PET-OMat-S (machine-learned potential) run on Zr4VC2N3 in Imm2, neutral N vacancy (site 1 of 3), 30-atom cell, from the pure elements finished: energy of formation = 2.57 eV